First-principles data

Co3SnGe2 in #191 by PET-OMat-S (machine-learned potential) (remark: without LO-TO splitting) -> highest-frequency Γ mode without LO–TO splitting 301 cm-1
AlZnPt2Sr in #119 by MS0 -> enthalpy of formation -0.8 eV atom⁻¹
NbTa2C2Si in #107 by WC (remark: doubtful: it includes the strain energy of another functional's geometry) -> enthalpy of formation -0.4 eV atom⁻¹
ordered Mg0.5Cd0.5SnAs2 in #82 by LDA -> V/N 27 Å³/atom
LiNaH4O2BrI in #6, at 2 GPa by HSE06 -> calculated Eg 5.1 eV
α-O in #12, at 1.5 GPa by PBEsol+D3(BJ) -> lowest zone-center optical phonon frequency (negative if imaginary) 144.0 cm-1
AlTa2C in #166 by PBEsol -> lowest zone-center optical phonon frequency (negative if imaginary) 122.8 cm-1
Ti4AsInN2 in P-6m2, on the lattice of Ti4AuInN2 by HSE06 -> calculated Eg 0.0 eV
ordered MgSe0.2Te0.8 in #119, -3% biaxial strain in the (001) plane, other dimensions held by PBEsol (remark: without LO-TO splitting) -> highest-frequency Γ mode without LO–TO splitting 313 cm-1
ordered In0.2Al0.8Sb in #82 by PET-OMAD-S (machine-learned potential) -> lowest zone-center optical phonon frequency (negative if imaginary) 61.97 cm-1, mean κ_lat (T = 300 K) 15.33 W/mK, lattice thermal conductivity κ⊥ (normal to c) at room temperature 15.76 W/mK, c-axis κ_lat at room temperature 14.47 W/mK, mean κ_lat of the monoisotopic crystal at room temperature 15.46 W/mK
TlMoOCl4 in #5 by PBEsol+SOC -> maximum local spin moment 0.767 μB, magnitude of the largest atomic orbital magnetic moment 0.033 μB
SnLa4Se3 in #139, +1.6% uniaxial strain along [100] by MACE-MPA-0 (machine-learned potential) -> V/N 31 Å³/atom
ordered Sn0.5Si0.5O2 in #65, +3% shear strain between [001] and [010] by r²SCAN-L -> E_strained − E_unstrained 2.232 meV/atom, shear stress 2.396 GPa
BeCaSbH in #156 by LAK -> effective mass of electrons 0.50 m_e
Al3PtTi2 in #156 by SevenNet-0 (machine-learned potential) (remark: without LO-TO splitting) -> highest-frequency Γ mode without LO–TO splitting 380 cm-1
PtCu2Al in F-43m by EAM (force field) -> lowest zone-center optical phonon frequency (negative if imaginary) 140.4 cm-1
ordered In0.5Ga0.25Al0.25Sb0.25P0.75 in #6 by r²SCAN0 (remark: doubtful: it includes the strain energy of another functional's geometry) -> alloy formation enthalpy from the Pm parent compounds Ga3AlSbP3 and In3AlSbP3 -23.40 meV/atom
Pt2P3N in #4 by HSE06 -> ⟨dNN⟩ for N 1.696 Å, ⟨dNN⟩ for P 1.970 Å
GaAuNi2 in #123 by WC -> density of states N(E) averaged over approximately EF ± 0.2 eV 0.487 states/eV per atom, average Fermi velocity 2.096 10⁵ m/s
LiF in #139 by HSE06 -> calculated min. direct gap 9.483 eV; vs measured: LiF (Fm-3m): band gap 14.0 eV (approximate value)
ordered Ga0.5Al1.5NP in #156 by r²SCAN (remark: without LO-TO splitting) -> highest-frequency Γ mode without LO–TO splitting 713 cm-1
TiVSiC3 in #156 by vdW-DF3-opt1 -> density of states N(E) averaged over approximately EF ± 0.2 eV 0.436 states/eV per atom
W3TaCN3 in #156 by r²SCAN -> density of states N(E) averaged over approximately EF ± 0.2 eV 0.704 states/eV per atom
Ir2SbAsSe2 in #4 by HSE06 -> calculated Eg 1.7 eV